delta-WN, +5.4% shear deformation between [1-100] and [11-20]; HSE; density of states within about 0.2 eV of the Fermi level: 0.439 states/eV per atom; mean Fermi velocity: 8.193 10⁵ m/s; energy relative to the unstrained cell: 24.44 meV/atom; shear stress: 14.42 GPa
Be2Si2Bi3Sb (C2, no. 5); GGA-PBEsol; lowest optical phonon at the zone centre (negative if imaginary): 53.48 cm⁻¹
RbAlPH (P63mc), +1.5% biaxial strain in the (0001) plane; SCAN; energy relative to the unstrained cell: 3.539 meV/atom; mean in-plane stress, positive in tension: 1.578 GPa
PbS2 (R-3m), on the lattice of SnS2; mTASK; calculated smallest direct gap: 0.773 eV